Calculated properties

According to r2SCAN + SOC + Boltzmann transport with a constant mean free path, LaCu2Si2 (I4/mmm, tetragonal) (r2SCAN structure) (remark: the same calculation in r2SCAN missed its lab check) has an ordinary Hall coefficient for B ∥ a and ωcτ ≪ 1 at 295 K (RH < 0 for electrons) of 4.12 ×10⁻¹⁰ m³/C, a low-field ordinary Hall coefficient RH at 295 K for B ∥ c of 1.90 ×10⁻¹⁰ m³/C and an ordinary RH at 295 K (low-field limit, directional average, negative if electron-like) of 3.38 ×10⁻¹⁰ m³/C.

At the r2SCAN + SOC + Boltzmann transport with a constant relaxation time level, V3GeC (Cmcm, orthorhombic) (r2SCAN structure, axes a < c < b) (remark: the same calculation in r2SCAN missed its lab check on Hall coefficients for a constant mean free path; so anisotropic that a polycrystal's value can lie far from the mean) shows an ordinary Hall coefficient for B ∥ a and ωcτ ≪ 1 at 295 K (RH < 0 for electrons) of -1.62 ×10⁻¹⁰ m³/C, a weak-field ordinary Hall coefficient at 295 K with the magnetic field along the b axis of -0.502 ×10⁻¹⁰ m³/C, a low-field ordinary Hall coefficient RH at 295 K for B ∥ c of -8.03 ×10⁻¹⁰ m³/C and an ordinary RH at 295 K (low-field limit, directional average, negative if electron-like) of -3.38 ×10⁻¹⁰ m³/C.

At the PBEsol + Boltzmann transport with a constant relaxation time level, Pd3Be (Cmcm) (r2SCAN structure, axes a < c < b) (remark: the same calculation in r2SCAN missed its lab check on Hall coefficients for a constant mean free path) shows an ordinary Hall coefficient for B ∥ a and ωcτ ≪ 1 at 295 K (RH < 0 for electrons) of -1.89 ×10⁻¹⁰ m³/C, a weak-field ordinary Hall coefficient at 295 K with the magnetic field along the b axis of -2.62 ×10⁻¹⁰ m³/C, a low-field ordinary Hall coefficient RH at 295 K for B ∥ c of -1.56 ×10⁻¹⁰ m³/C and an ordinary RH at 295 K (low-field limit, directional average, negative if electron-like) of -2.02 ×10⁻¹⁰ m³/C.

At the r2SCAN + SOC + Boltzmann transport with a constant relaxation time level, Ta5Ge3B (P6_3/mcm, hexagonal) (r2SCAN structure) (remark: the same calculation in r2SCAN missed its lab check on Hall coefficients for a constant mean free path; a component's sign depends on the scattering that is assumed) shows an ordinary Hall coefficient for B ∥ a and ωcτ ≪ 1 at 295 K (RH < 0 for electrons) of -5.43 ×10⁻¹⁰ m³/C, a low-field ordinary Hall coefficient RH at 295 K for B ∥ c of -1.30 ×10⁻¹⁰ m³/C and an ordinary RH at 295 K (low-field limit, directional average, negative if electron-like) of -4.06 ×10⁻¹⁰ m³/C.

According to LAK + Boltzmann transport with a constant relaxation time, Ta2Se8I (I422, tetragonal) (r2SCAN structure) (remark: the same calculation in r2SCAN missed its lab check on Hall coefficients for a constant mean free path; without dispersion, so weakly bound layers or chains may lie too far apart; the mean Hall coefficient's sign depends on the scattering that is assumed; may not be converged; so anisotropic that a polycrystal's value can lie far from the mean; numerically unsure, as it hardly conducts in one direction) has an ordinary Hall coefficient for B ∥ a and ωcτ ≪ 1 at 295 K (RH < 0 for electrons) of 16.1 ×10⁻¹⁰ m³/C, a low-field ordinary Hall coefficient RH at 295 K for B ∥ c of -164 ×10⁻¹⁰ m³/C and an ordinary RH at 295 K (low-field limit, directional average, negative if electron-like) of -44.1 ×10⁻¹⁰ m³/C.

At the PBEsol + Boltzmann transport with a constant mean free path level, La7Ni16 (I-42m, tetragonal) (r2SCAN structure) (remark: the same calculation in r2SCAN missed its lab check) shows an ordinary Hall coefficient for B ∥ a and ωcτ ≪ 1 at 295 K (RH < 0 for electrons) of 2.33 ×10⁻¹⁰ m³/C, a low-field ordinary Hall coefficient RH at 295 K for B ∥ c of 3.45 ×10⁻¹⁰ m³/C and an ordinary RH at 295 K (low-field limit, directional average, negative if electron-like) of 2.71 ×10⁻¹⁰ m³/C.

At the r2SCAN + Boltzmann transport with a constant relaxation time level, Ir2P (Fm-3m, cubic) (r2SCAN structure) (remark: this method missed its lab check on Hall coefficients for a constant mean free path; the lattice has imaginary phonons at 295 K in one or more functionals) shows an ordinary low-field Hall coefficient RH at 295 K (negative for electrons) of 1.55 ×10⁻¹⁰ m³/C.

According to r2SCAN + SOC + Boltzmann transport with a constant relaxation time, monoclinic CoGe (r2SCAN structure, axes b < c < a) (remark: the same calculation in r2SCAN missed its lab check on Hall coefficients for a constant mean free path; so anisotropic that a polycrystal's value can lie far from the mean) has an ordinary RH at 295 K (low-field limit, directional average, negative if electron-like) of 0.410 ×10⁻¹⁰ m³/C.